Simulation summary

[rev-vdW-DF2] cyclo[CH(SiCl3)CHCHCHCH]* → (Cp)* + SiCl3* on the Si/Ti-terminated C54-TiSi2(131) surface (axes a < b < c): Si-C distance in the transition state (breaking bond) = 2.27 Å, magnitude of the transition state's imaginary frequency (rigid slab) = 149 cm-1, net Bader charge on the adsorbate in the transition state = -0.93 e, zero-point correction to the forward barrier = -0.02 eV
[rev-vdW-DF2] release of adsorbed cyclopentadienyl and SiI from cyclo[CH(SiI)CHCHCHCH]* on Si-terminated ZrSi2(021) (axis setting c < a < b): Si-C distance in the transition state (breaking bond) = 2.31 Å, magnitude of the transition state's imaginary frequency (rigid slab) = 171 cm-1, net Bader charge on the adsorbate in the transition state = -0.69 e, zero-point correction to the forward barrier = -0.04 eV
[rev-vdW-DF2] cyclo[CH(SiI3)CHCHCHCH]* → Cp(ads) + SiI3* on the Si-terminated (110) surface of Mo5Si3 (remark: the barrier may be far too high, as the path may not begin at the reactant's lowest pose; DFT didn't follow the whole path): Si-C distance in the transition state (breaking bond) = 1.93 Å, magnitude of the transition state's imaginary frequency (rigid slab) = 17 cm-1, net Bader charge on the adsorbate in the transition state = -0.14 e, zero-point correction to the forward barrier = -0.03 eV